{"formula": "dissociative electron ionisation of an isolated ReBr2 molecule into ReBr⁺, atomic bromine and 2 outgoing electrons", "xc": "PBE0-D3(BJ)//ωB97X-D3(BJ)", "remark": "not checked against measurements", "thermochemical threshold energy at 0 K [eV]": 11.71}
{"formula": "one additional Cl atom incorporated in an amorphous Ti35Si22N43 matrix", "case": "averaged over the simulated samples, no tunneling contribution", "xc": "PBEsol + harmonic transition-state theory on rescaled r²SCAN geometries and vibrations", "remark": "not checked against measurements; a most stable site has a host atom moved to another place, and a lower one may have been missed; mostly host atoms move at a saddle, so the prefactor is poor; the glass itself settled at a site, which makes this unsure; the chain of hops may not join up in DFT; for H in metallic glasses such barriers are mostly above the measured ones; a learned potential made the glass; may be off by several orders of magnitude", "log10 of the diffusivity in m²/s (25 °C)": -64.4, "log10 of the diffusivity in m²/s (100 °C)": -52.8, "log10 of the diffusivity in m²/s (400 °C)": -32.4}
{"formula": "GaF3(01-12) at its fivefold site", "case": "top Ga atom (originally bonded to 5 F) carrying 2 HCOO (the surface has 2 F fewer), 2.01 nm² cell", "xc": "r²SCAN+rVV10", "remark": "a state may be metastable", "Bader charge of the Ga atom [e]": 2.20, "total Bader charge of the ligands [e]": -1.23, "outward displacement of the Ga atom [Å]": 0.22, "length of the Ga atom's shortest bond to the surface [Å]": 1.89, "number of the Ga atom's remaining bonds to the surface": 4}
{"formula": "Ni(CH3CH(CH3)NC(CH3)NC(CH3)CH3) adsorbed on Ni-terminated δ-Ni2Si(100) (axes b < a < c)", "xc": "RPBE//rev-vdW-DF2", "remark": "the same calculation in rev-vdW-DF2 missed its lab check", "formation energy (against Ni(s), CH4(g), NH3(g) and H2(g)) [eV]": 8.50}
{"formula": "a-ZrO2", "case": "one H2O molecule, at rest in the lowest-energy site of one cell, centered 1.54 Å from the nearest atom of the pristine glass, shortest contact H–O 1.49 Å", "xc": "r²SCAN+rVV10", "remark": "a learned potential made the glass; bonds of the glass change; for the intact gas, which may also react with the glass", "harmonic wavenumber of the guest with the glass held still (7th highest mode) [cm-1]": 420, "harmonic wavenumber of the guest with the glass held still (8th highest mode) [cm-1]": 290, "harmonic wavenumber of the guest with the glass held still (9th highest mode) [cm-1]": 190}
{"formula": "La substituting for Hf at the 180° domain wall on (010) in ferroelectric orthorhombic (Pca2_1) HfO2", "case": "tetragonal mode in antiphase across the wall, in-register polar layers (Pbca-like), -1 charge state, defect position (0, 0, 0) in nonpolar parent cell units, one defect every 106 Å² of wall, wall motion via oxygen crossing the cation layer", "xc": "r²SCAN+rVV10", "remark": "not checked against measurements; uncorrected for its images' field, which can attract the wall", "barrier for the wall to step through the defect (easier direction) [eV]": 1.544, "barrier for the wall to step through the defect (harder direction) [eV]": 1.656, "highest overall climb for the wall to pass the defect (easier direction) [eV]": 1.698, "highest overall climb for the wall to pass the defect (harder direction) [eV]": 1.786}
{"formula": "gaseous AlHCl2", "xc": "ωB97X-D3(BJ)", "dipole moment [D]": 1.08}
{"formula": "gas-phase DEA pathway of AlCl2(OSiH3) with AlCl2⁻ as the ionic fragment and SiH3O as the neutral fragment", "xc": "ωB97M-V//ωB97X-D3(BJ)", "remark": "not checked against measurements", "thermochemical threshold energy at 0 K [eV]": 3.28}
{"formula": "TaCl2(a) → TaCl(a) + Cl(a) on the Al-terminated (110) face of Al3Ta", "xc": "rev-vdW-DF2", "Ta-Cl distance in the transition state (breaking bond) [Å]": 3.67, "magnitude of the transition state's imaginary frequency (rigid slab) [cm-1]": 41, "net Bader charge on the adsorbate in the transition state [e]": -1.30, "zero-point correction to the forward barrier [eV]": -0.01}
{"formula": "reaction AlH(acac)* → Al(acac)* + H* on Al/Ir-terminated IrAl(110)", "case": "acac: acetylacetonate", "xc": "harmonic transition-state theory on RPBE//rev-vdW-DF2", "remark": "a bond is so stretched that an adsorbate may be little more than its pieces", "log10 of the forward rate constant in s⁻¹ (200 °C)": 11.5, "log10 of the forward rate constant in s⁻¹ (300 °C)": 11.8, "log10 of the forward rate constant in s⁻¹ (400 °C)": 12.1}
{"formula": "WF5⁻ + H dissociation channel of electron attachment to an isolated WHF5 molecule", "xc": "r²SCAN-D4//ωB97X-D3(BJ)", "remark": "not checked against measurements", "thermochemical threshold energy at 0 K [eV]": 0.11}
{"formula": "Cu", "sg": "Fm-3m", "case": "free-standing 0.99 nm diameter [111] nanowire, 42 atoms per repeat", "xc": "PBEsol on rescaled r²SCAN geometries", "remark": "this method missed its lab check on elements' work functions", "work function [eV]": 4.38}
{"formula": "tantalum disilicide", "sg": "P6_222, hexagonal", "case": "B_i defect", "xc": "PBEsol", "remark": "not checked against measurements", "formation energy relative to that of B's most stable site (extreme Ta-rich limit, where a native defect costs no energy) [eV]": 1.34, "formation energy relative to that of B's most stable site (extreme Si-rich limit, where a native defect costs no energy) [eV]": 0.00, "formation energy relative to that of B's most stable site (chemical potentials midway between their two extremes) [eV]": 0.30}
{"formula": "reactant complex of the gas-phase reaction Hf(N(CH3)2)3Cp + C6H5OH → Hf(OC6H5)(N(CH3)2)3 + CpH", "case": "singlet; second reactant: a molecular model of a phenolic hydroxyl; surface modeled: an oxidised carbon mask, or a resist", "xc": "ωB97M-V//ωB97X-D3(BJ)", "remark": "not checked against measurements", "enthalpy at 298 K relative to the separated reactants [kJ/mol]": -45.4}
{"formula": "amorphous In-Ga-Zn-O (In:Ga:Zn = 10:1:1)", "case": "O atom (bonded to 3 In and 1 Ga; 2.47 Å from the defect) at interstitial H (charge +1; as a hydroxyl; nearest metals In at 2.5 Å, In at 2.6 Å, In at 2.7 Å, In at 2.9 Å and In at 3.1 Å)", "xc": "LAK on r²SCAN geometries", "remark": "such values missed their lab check; a learned potential made the glass; includes a lasting rearrangement of the glass", "quadrupole coupling C_Q of ¹⁷O [MHz]": 2.54}
{"formula": "gaseous SiMe2(vinyl)", "case": "name: dimethyl(vinyl)silicon", "xc": "r²SCAN-D4//ωB97X-D3(BJ)", "remark": "not checked against measurements", "vertical ionization energy [eV]": 7.14, "adiabatic ionization energy [eV]": 6.26, "vertical electron affinity [eV]": 0.41, "adiabatic electron affinity [eV]": 0.85, "anion vertical detachment energy [eV]": 1.39}